1. amorphous gallium-zinc oxide (2:1 Ga:Zn), O atom (bonded to 2 Ga and 1 Zn; 3.07 Å from the defect) at interstitial H (charge +1; as a hydroxyl; nearest metals Ga at 2.3 Å, Ga at 2.4 Å, Ga at 2.6 Å, Zn at 2.6 Å and Zn at 3.0 Å): r2SCAN (remark: such values missed their lab check; a learned potential made the glass) nuclear quadrupole coupling constant C_Q of ¹⁷O 5.47 MHz, electric-field-gradient (EFG) asymmetry η 0.16
2. amorphous In-Ga-Zn oxide (In:Ga:Zn = 2:1:3), O atom (bonded to 1 Ga and 3 Zn at 1.86 to 2.09 Å), defect-free, quenched sample 4: LAK on r²SCAN geometries (remark: such values missed their lab check; a learned potential made the glass) nuclear quadrupole coupling constant C_Q of ¹⁷O -1.83 MHz
3. a-InGaZnO$_{4}$ at a low density of 4.75 g/cm³, O atom (bonded to 2 In and 2 Zn; 2.73 Å from the defect) at an O vacancy holding two H (charge 0; as two H on metals; the missing O was bonded to 1 In and 3 Zn; nearest metals Zn at 1.8 Å, In at 1.9 Å, Zn at 2.0 Å, Zn at 3.2 Å and Zn at 3.2 Å): LAK on r²SCAN geometries (remark: such values missed their lab check; a learned potential made the glass; includes a lasting rearrangement of the glass) nuclear quadrupole coupling constant C_Q of ¹⁷O -1.96 MHz
4. amorphous mixed oxide of indium, gallium and zinc in the atomic proportions 2:3:1, O atom (bonded to 1 In and 2 Ga; 3.29 Å from the defect) at interstitial H (charge -1; as a hydroxyl; nearest metals Ga at 2.4 Å, Ga at 2.8 Å, Zn at 2.8 Å, In at 2.9 Å and In at 3.1 Å): HSE06 on r²SCAN geometries (remark: such values missed their lab check; a learned potential made the glass; it may ionize in a larger cell; metals trap two of the electrons, and in HSE06 such forms are almost never as stable as charge +1; includes a lasting rearrangement of the glass) nuclear quadrupole coupling constant C_Q of ¹⁷O 5.00 MHz
5. amorphous gallium-zinc oxide (5:1 Ga:Zn), O atom (bonded to 3 Ga and 1 Zn; to 3 Ga without the defect; 3.63 Å from the defect) at an O vacancy (charge +2; the missing O was bonded to 3 Ga; nearest metals Ga at 1.8 Å, Ga at 1.9 Å, Ga at 2.6 Å, Ga at 3.2 Å and Ga at 3.3 Å): LAK on r²SCAN geometries (remark: such values missed their lab check; a learned potential made the glass; includes a lasting rearrangement of the glass) nuclear quadrupole coupling constant C_Q of ¹⁷O 2.17 MHz
6. a-Ga$_{2}$O$_{3}$, O atom (bonded to 3 Ga; 3.24 Å from the defect) at an O vacancy holding two H (charge 0; as two H on metals; the missing O was bonded to 3 Ga; nearest metals Ga at 1.9 Å, Ga at 2.2 Å, Ga at 2.6 Å, Ga at 2.7 Å and Ga at 2.9 Å): r2SCAN (remark: such values missed their lab check; a learned potential made the glass) nuclear quadrupole coupling constant C_Q of ¹⁷O 5.76 MHz, electric-field-gradient (EFG) asymmetry η 0.04
7. amorphous In-Ga-Zn oxide (In:Ga:Zn = 5:1:3), O atom (bonded to 3 In and 1 Ga at 2.13 to 2.29 Å), defect-free, quenched sample 6: r²SCAN with semicore states (remark: such values missed their lab check; a learned potential made the glass) nuclear quadrupole coupling constant C_Q of ¹⁷O 3.06 MHz
8. amorphous indium-gallium oxide (1:1 In:Ga), O atom (bonded to 1 In and 2 Ga; 3.32 Å from the defect) at interstitial H (charge -1; as a hydroxyl; nearest metals In at 2.4 Å, Ga at 2.4 Å, Ga at 2.5 Å, Ga at 2.8 Å and Ga at 3.1 Å): r2SCAN (remark: such values missed their lab check; a learned potential made the glass; it may ionize in a larger cell; metals trap two of the electrons, and in HSE06 such forms are almost never as stable as charge +1) nuclear quadrupole coupling constant C_Q of ¹⁷O 5.68 MHz, electric-field-gradient (EFG) asymmetry η 0.69
9. amorphous indium-zinc oxide (1:2 In:Zn), O atom (bonded to 2 In and 2 Zn; 3.27 Å from the defect) at an O vacancy (charge +2; the missing O was bonded to 1 In and 3 Zn; nearest metals Zn at 2.0 Å, Zn at 2.1 Å, Zn at 2.5 Å, In at 2.8 Å and In at 2.9 Å): LAK on r²SCAN geometries (remark: such values missed their lab check; a learned potential made the glass; includes a lasting rearrangement of the glass) nuclear quadrupole coupling constant C_Q of ¹⁷O -1.70 MHz
10. amorphous In-Zn oxide (In:Zn = 1:3), O atom (bonded to 3 In and 1 Zn; 2.89 Å from the defect) at an O vacancy (charge +2; the missing O was bonded to 2 In and 2 Zn; nearest metals Zn at 2.3 Å, Zn at 2.4 Å, In at 2.5 Å, In at 2.6 Å and Zn at 2.9 Å): LAK on r²SCAN geometries (remark: such values missed their lab check; a learned potential made the glass) nuclear quadrupole coupling constant C_Q of ¹⁷O 2.99 MHz
11. amorphous indium-gallium oxide (1:2 In:Ga), O atom (bonded to 3 Ga; 2.95 Å from the defect) at interstitial H (charge -1; as a hydroxyl; nearest metals Ga at 2.4 Å, Ga at 2.6 Å, In at 2.7 Å, Ga at 2.9 Å and In at 2.9 Å): LAK on r²SCAN geometries (remark: such values missed their lab check; a learned potential made the glass; metals trap two of the electrons, and in HSE06 such forms are almost never as stable as charge +1; includes a lasting rearrangement of the glass) nuclear quadrupole coupling constant C_Q of ¹⁷O 4.89 MHz
12. amorphous In-Ga oxide (In:Ga = 2:1), O atom (bonded to 1 In and 3 Ga; to 1 In and 2 Ga without the defect; 3.89 Å from the defect) at interstitial H (charge -1; as a hydroxyl; nearest metals In at 2.4 Å, In at 2.5 Å, In at 2.5 Å, In at 2.9 Å and Ga at 3.2 Å): LAK on r²SCAN geometries (remark: such values missed their lab check; a learned potential made the glass; it may ionize in a larger cell; metals trap two of the electrons, and in HSE06 such forms are almost never as stable as charge +1; includes a lasting rearrangement of the glass) nuclear quadrupole coupling constant C_Q of ¹⁷O 3.34 MHz
13. amorphous gallium-zinc oxide (1:2 Ga:Zn), O atom (bonded to 2 Ga and 1 Zn; 3.23 Å from the defect) at interstitial H (charge +1; as a hydroxyl; nearest metals Ga at 2.3 Å, Zn at 2.4 Å, Ga at 2.4 Å, Ga at 2.6 Å and Zn at 2.7 Å): LAK on r²SCAN geometries (remark: such values missed their lab check; a learned potential made the glass) nuclear quadrupole coupling constant C_Q of ¹⁷O 5.32 MHz
14. amorphous mixed oxide of indium, gallium and zinc in the atomic proportions 1:3:2, O atom (bonded to 2 Ga and 1 Zn; 3.08 Å from the defect) at an O vacancy (charge 0; the missing O was bonded to 2 Ga and 1 Zn; nearest metals Ga at 1.7 Å, Ga at 1.7 Å, Zn at 2.8 Å, Ga at 3.2 Å and Ga at 3.3 Å): LAK on r²SCAN geometries (remark: such values missed their lab check; a learned potential made the glass) nuclear quadrupole coupling constant C_Q of ¹⁷O 4.96 MHz
15. amorphous mixed oxide of indium, gallium and zinc in the atomic proportions 1:2:1, O atom (bonded to 2 Ga and 2 Zn at 1.93 to 2.16 Å), non-defective cell, melt-quench realization 5: r²SCAN with semicore states (remark: such values missed their lab check; a learned potential made the glass) nuclear quadrupole coupling constant C_Q of ¹⁷O -1.13 MHz
16. amorphous mixed oxide of indium, gallium and zinc in the atomic proportions 4:1:1, O atom (bonded to 1 In and 2 Zn; 2.61 Å from the defect) at an O vacancy holding one H (charge -1; as H on metal; the missing O was bonded to 2 In, 1 Ga and 1 Zn; nearest metals In at 1.7 Å, Ga at 1.8 Å, Zn at 2.3 Å, In at 2.5 Å and Zn at 3.8 Å): HSE06 on r²SCAN geometries (remark: such values missed their lab check; a learned potential made the glass; metals trap two of the electrons, and in HSE06 such forms are almost never as stable as charge +1) nuclear quadrupole coupling constant C_Q of ¹⁷O 4.66 MHz
17. amorphous indium-zinc oxide (5:1 In:Zn), O atom (bonded to 3 In and 1 Zn at 2.04 to 2.39 Å), non-defective cell, melt-quench realization 3: r²SCAN with semicore states (remark: such values missed their lab check; a learned potential made the glass) nuclear quadrupole coupling constant C_Q of ¹⁷O 3.75 MHz
18. amorphous indium-gallium oxide (1:5 In:Ga), O atom (bonded to 3 Ga; 2.55 Å from the defect) at interstitial H (charge +1; as a hydroxyl; nearest metals Ga at 2.4 Å, Ga at 2.5 Å, Ga at 2.6 Å, Ga at 3.0 Å and Ga at 3.4 Å): HSE06 on r²SCAN geometries (remark: such values missed their lab check; a learned potential made the glass) nuclear quadrupole coupling constant C_Q of ¹⁷O 3.90 MHz
19. amorphous mixed oxide of indium, gallium and zinc in the atomic proportions 1:3:6, O atom (bonded to 2 In and 1 Ga; 3.10 Å from the defect) at an O vacancy holding two H (charge +2; as one H on metal and a hydroxyl; the missing O was bonded to 2 Ga and 1 Zn; nearest metals Ga at 1.8 Å, Ga at 1.9 Å, Zn at 2.6 Å, Zn at 3.2 Å and Ga at 3.4 Å): LAK on r²SCAN geometries (remark: such values missed their lab check; a learned potential made the glass) nuclear quadrupole coupling constant C_Q of ¹⁷O 3.56 MHz
20. amorphous In2O3, O atom (bonded to 3 In at 2.10 to 2.17 Å), defect-free, quenched sample 7: LAK on r²SCAN geometries (remark: such values missed their lab check; a learned potential made the glass) nuclear quadrupole coupling constant C_Q of ¹⁷O 1.75 MHz
21. amorphous indium-zinc oxide (2:1 In:Zn), O atom (bonded to 2 In and 2 Zn at 1.92 to 2.50 Å), non-defective cell, melt-quench realization 5: r²SCAN with semicore states (remark: such values missed their lab check; a learned potential made the glass) nuclear quadrupole coupling constant C_Q of ¹⁷O -2.37 MHz
22. amorphous gallium-zinc oxide (1:5 Ga:Zn), O atom (bonded to 1 Ga and 2 Zn at 1.83 to 1.94 Å), non-defective cell, melt-quench realization 5: LAK on r²SCAN geometries (remark: such values missed their lab check; a learned potential made the glass) nuclear quadrupole coupling constant C_Q of ¹⁷O 3.03 MHz
23. amorphous mixed oxide of indium, gallium and zinc in the atomic proportions 3:1:1, O atom (bonded to 2 In and 1 Ga; 2.95 Å from the defect) at an O vacancy holding one H (charge +1; as H on metal; the missing O was bonded to 2 In, 1 Ga and 1 Zn; nearest metals Ga at 1.7 Å, In at 2.2 Å, In at 2.3 Å, Zn at 2.7 Å and Ga at 3.2 Å): HSE06 on r²SCAN geometries (remark: such values missed their lab check; a learned potential made the glass; includes a lasting rearrangement of the glass) nuclear quadrupole coupling constant C_Q of ¹⁷O 5.31 MHz
24. amorphous mixed oxide of indium, gallium and zinc in the atomic proportions 2:1:2, O atom (bonded to 2 In and 2 Zn at 1.96 to 2.20 Å), non-defective cell, melt-quench realization 5: r²SCAN with semicore states (remark: such values missed their lab check; a learned potential made the glass) nuclear quadrupole coupling constant C_Q of ¹⁷O -2.32 MHz